According to GGA-PBEsol, GeHfO8Sn2(001) surface (No. 71) (10.0-Å-thick slab) has a theoretical band gap of 0.92 eV.
At the HSE06 level, Sn_{In} (8-fold site) in ordered In0.5Al0.5As (No. 38) (site fraction 1/12) shows a density of states within about 0.4 eV of the Fermi level of 0.282 states/eV per atom.
At the HSE06 level, Ca_{La} (site 1 of 3) in GaLa5Ru2 (No. 69) (site fraction 1/20) shows a density of states within about 0.4 eV of the Fermi level of 0.706 states/eV per atom.
At the optPBE-vdW level, P substituting for Te in Li8N2Te (I41md) (1 in 4) (remark: doubtful: the moment doesn't fit the electron count, so bands are partly filled on this k-mesh) shows a net spin moment of the cell of 0.665 μB and a largest spin moment on one atom of 0.069 μB.
According to WC, FH4Na5 (No. 12) has a theoretical band gap of 3.75 eV.
At the MS1 level, ordered Sc0.625Al0.375N (No. 99) (remark: doubtful: it includes the strain energy of another functional's geometry) shows a formation energy of -1.63 eV per atom.
According to HSE06, Cu_{Be} in BeS3Zn2 (No. 44) (site fraction 1/5) has a theoretical widest gap near the Fermi level of 2.731 eV, a theoretical gap between filled and empty levels of 0.994 eV, a net spin moment of the cell of 1 μB and a largest spin moment on one atom of 0.528 μB.
At the PBEsol+DMFT level, NbO4V(110) surface (No. 12) (11.0-Å-thick slab) shows a theoretical band gap of 1.01 eV.
According to AM05, Pt_{Au} in Au2Nb (No. 191) (Pt doping level: 8.33%) has a density of states within about 0.4 eV of the Fermi level of 0.330 states/eV per atom.
According to r2SCAN+SOC, Ag2Pt3(10-11) surface (No. 166) (4.8-Å-thick slab) (remark: doubtful: it includes the strain energy of another functional's geometry) has a surface energy of 1.65 J/m².
At the HSE06 level, Y_{La} (3-fold site) in La5Pt2Sn (No. 69) (site fraction 1/20) shows a density of states within about 0.4 eV of the Fermi level of 0.736 states/eV per atom.
At the GGA-PBEsol level, Al2B5N7 (No. 160) shows a shear modulus (Hill average) of 205.7 GPa, a Young's modulus (Hill average) of 501.5 GPa, an elastic constant C11 of 603.9 GPa and an elastic constant C12 of 146.9 GPa.
At the r2SCAN+D3(BJ) level, P_{O} (site 1 of 4) in BaCu3H2O10V2 (No. 12) (site fraction 1/20) (remark: not the ground state) shows a substitution energy of 4.39 eV.
At the GGA-PBEsol level, Br6K2S (No. 225) shows a theoretical band gap of 1.13 eV.
At the GGA-PBEsol level, CaFSe2Y(100) surface (No. 129) (4.0-Å-thick slab) shows an ionization energy of 5.24 eV.
At the HLE17 level, Co_{Ge} in orthorhombic magnesium germanium nitride (No. 33) (Co doping level: 25%) shows a net spin moment of the cell of 4.999 μB and a largest spin moment on one atom of 2.825 μB.
According to GGA-PBEsol, BaO6OsSn (No. 5) has a density of states within about 0.4 eV of the Fermi level of 0.664 states/eV per atom.
At the WC level, Au_{Rh} in GaRhV6 (No. 200) (site fraction 1/4) (remark: doubtful: it includes the strain energy of another functional's geometry) shows a substitution energy of 1.12 eV.
At the r²SCAN level, cobalt phosphosulphide(010) surface (No. 14) (13.4-Å-thick slab) shows a mean distance to the nearest neighbour of 2.159 Å, a distance between the film's outermost nuclei of 12.23 Å and a shortest distance between two atoms of 2.113 Å.
At the LDA level, AlGaNP (No. 31) (remark: doubtful: it includes the strain energy of another functional's geometry) shows a formation energy of -0.57 eV per atom.
At the HSE06 level, AlGa5P6Si6 (No. 8) shows a theoretical band gap of 1.66 eV.
At the HSEsol level, neutral V_{Zn} (next to 3 Sn) in BaSiSnSrZn2 (No. 156) (periodic cell with 24 atoms) shows a density of states within about 0.4 eV of the Fermi level of 0.212 states/eV per atom.
At the GAM level, neutral V_{In} in InSc6Zn (No. 123) (32-atom cell, chemical potentials of the pure elements) (remark: doubtful: it includes the strain energy of another functional's geometry) shows a formation energy of 3.95 eV.
At the rev-vdW-DF2 level, Ga_{W} in MoNbS8W2 (No. 44) (site fraction 1/4) (remark: doubtful: it includes the strain energy of another functional's geometry) shows a substitution energy of 4.48 eV.
According to MS1, niobium(IV) sulfide (No. 136) has a density of states within about 0.4 eV of the Fermi level of 0.528 states/eV per atom.
According to WC, Cl2Cs2F4Rh (No. 139) (remark: doubtful: it includes the strain energy of another functional's geometry) has a formation energy of -2.07 eV per atom.
At the GGA-PBEsol level, Ag2LaY(110) surface (No. 123) (10.3-Å-thick slab) shows a work function of 3.04 eV.
According to GGA-PBEsol, the (100) surface of Fe3Al (I4/mmm) (6.0 Å film) (remark: doubtful) has a spin polarisation near the Fermi level of -44.12 %.
At the GGA-PBEsol level, Ca_{Sc} (next to 5 S and 1 Se) in ordered Sc2S2.5Se0.5 (No. 12) (Ca doping level: 12.5%) shows a theoretical gap between filled and empty levels of 0.000 eV.
According to HSE06, Sc_{Ag} in silver tetracyanoborate (No. 215) (site fraction 1/4) has a theoretical widest gap near the Fermi level of 4.460 eV, a theoretical gap between filled and empty levels of 1.005 eV, a net spin moment of the cell of 2 μB and a largest spin moment on one atom of 0.635 μB.
At the BEEF-vdW level, GeHg2P4Si (No. 82) shows an electron effective mass of 0.05 electron masses.
At the HISS level, the (010) surface of Cd4HgSeTe4 (Cm) (6.8 Å film) shows an electron affinity of 3.65 eV.